DFT results

Within r2SCAN+D3(BJ), hexagonal ZrTa2 [P6_3/mmc, #194] is found to have a density of states within about 0.4 eV of the Fermi level of 1.418 states/eV per atom.

monoclinic Hf2NbTe6 [C2/m, #12] was studied in BEEF-vdW, where its density of states within about 0.4 eV of the Fermi level equals 0.513 states/eV per atom.

Within GGA-PBEsol, Au-site Cd (Cd_Au) in rhombohedral Y2Rh3Au [R-3m, #166] (sublattice concentration 1/4) is found to have a density of states within about 0.4 eV of the Fermi level of 0.788 states/eV per atom.

Cu-site Pb (Pb_Cu) in tetragonal CuO (cupric oxide) [P4_2/mmc, #131] (doped with 25% lead) was studied in HSE, where its density of states within about 0.4 eV of the Fermi level equals 0.247 states/eV per atom.

Within BLYP, orthorhombic TiWGe2Si2 [F222, #22] is found to have a density of states within about 0.4 eV of the Fermi level of 0.360 states/eV per atom.

Within HSE, Nb-site Sn (Sn_Nb) in WC-type niobium nitride (sublattice concentration 1/18) is found to have a density of states within about 0.4 eV of the Fermi level of 0.159 states/eV per atom.

Co substituting for Cu in Ta4CuGa [I422] (1 in 4) was studied in r2SCAN-L, where its density of states within about 0.4 eV of the Fermi level equals 0.760 states/eV per atom.

Within r2SCAN+SOC, a neutral vacant Ag site (Va_Ag) (site 2 of 3) in monoclinic Ag5Al3 [C2/m, #12] (supercell size: 24 atoms) is found to have a density of states within about 0.4 eV of the Fermi level of 0.249 states/eV per atom.

orthorhombic SrIr [Pnma, #62] was studied in BEEF-vdW, where its density of states within about 0.4 eV of the Fermi level equals 0.610 states/eV per atom.

Within LDA, a neutral vacant Pd site (Va_Pd) (site 6 of 7) in orthorhombic PtPd14Bi [Amm2, #38] (supercell size: 32 atoms) is found to have a density of states within about 0.4 eV of the Fermi level of 1.520 states/eV per atom.

MgYCo3Cu [R3m] was studied in r²SCAN, where its density of states within about 0.4 eV of the Fermi level equals 0.565 states/eV per atom, its spin polarisation near the Fermi level equals -26.23 %, its largest spin moment on one atom equals 1.505 μB and its energy of mixing from MgYCu4 and MgYCo4 in the F-43m structure equals -8.798 meV/atom.

A neutral vacant U site (Va_U) in orthorhombic UCo2Si2 [Fmmm, #69] (supercell size: 30 atoms) was studied in r²SCAN, where its density of states within about 0.4 eV of the Fermi level equals 0.708 states/eV per atom, its spin polarisation near the Fermi level equals -14.85 %, its net spin moment of the cell equals 0.763 μB and its largest spin moment on one atom equals 2.060 μB.